[r2SCAN+D3(BJ)-ATM] beta-distrontium silicate, rhenium incorporated on the strontium sublattice (Re_Sr) (17-fold site), 1 out of 16: calculated gap between filled and empty levels = 1.284 eV
[r²SCAN] Cu2Rb3CsAs2 [Pm], tin incorporated on the arsenic sublattice (Sn_As) (9-fold site), dopant: Sn, 12.5%: calculated gap between filled and empty levels = 0.304 eV
[HSE06] RuAl2 [Fddd], Cu substituting for Ru, 1 in 8: calculated gap between filled and empty levels = 0.000 eV
[GGA-PBEsol] fischesserite AuAg3Se2, mercury incorporated on the gold sublattice (Hg_Au), 1 out of 4: calculated gap between filled and empty levels = 0.000 eV
[HSE06] scheelite-type BaMoO4 [I41/a], Pb substituting for Mo, 1 in 4: calculated gap between filled and empty levels = 2.731 eV, net spin moment of the cell = 2 μB, largest spin moment on one atom = 0.903 μB
[GGA-PBEsol] InAl2BAs4 [R3m], neutral As-on-Al antisite (site 2 of 2), 32-atom cell: calculated gap between filled and empty levels = 0.000 eV
[HSE06] In4P2AsSb [Pm], neutral P vacancy (site 4 of 4), 32-atom cell: calculated gap between filled and empty levels = 0.000 eV
[HLE17] 1T-titanium disulphide, iron incorporated on the titanium sublattice (Fe_Ti), dopant: Fe, 25%: calculated gap between filled and empty levels = 0.000 eV